Computed values

Formula	Space group	Case	Theory	Workfunction [eV]
NiSbTe	P2$_{1}$3	(110) face, 8.9 Å slab	MS-PBEl	4.44